Simulation summary

wurtzite AlN alloyed with Mg and Si at 8.33% and 8.33% of the cation sites, respectively, single-domain (0001) epitaxial film, +1% biaxial strain, alloy modeled by one Al40Mg4Si4N48 SQS / r2SCAN+rVV10 (remark: not checked against measurements) / e33 1.69 C/m² / e31 -0.53 C/m² / e15 -0.25 C/m² / e31,f -1.06 C/m²
zinc blende Al0.75Sc0.25N doped with 4.17% Lu on the cation sites, no applied stress, one SQS realization with cell contents Al34Sc12Lu2N48 / r2SCAN+rVV10 (remark: not checked against measurements) / relative energy with respect to the wurtzite phase 112.4 meV per formula unit
Al at the Cu/β-Si3N4 coincidence phase boundary, (111) plane of Cu against (0001) plane of β-Si3N4, areal solute density 1/0.50 nm⁻², commensurate 9:1 surface cells, θ = 0°, ε(Si3N4) = -0.3%, -0.3% / r2SCAN (remark: this method missed its lab check; an idealized interface, with no sites tried inside the Si3N4; may not be fully relaxed; the conductor would break within itself first; the fracture surfaces are metastable; includes a transfer of charge that parted faces wouldn't have) / change in ideal work of separation per segregant atom, Rice-Wang thermodynamic model, segregant on the Si3N4 fracture surface (negative if embrittling) 0.13 eV / ΔW_sep/A, solute on the Si3N4 fracture surface 0.04 J/m^2
a Si dangling bond (backed by two Si and one O) with P in place of the Si near the interface of Al2O3 on Si(001), 0.6 Å into the Si from interface 1, the upper (001) face of Si against Al2O3 / r2SCAN (remark: one site in one model; the defect moves or rebonds away from this site; the same calculation in HSE06 missed its lab check) / E(-1/-2) − EV, with EV of Si 0.43 eV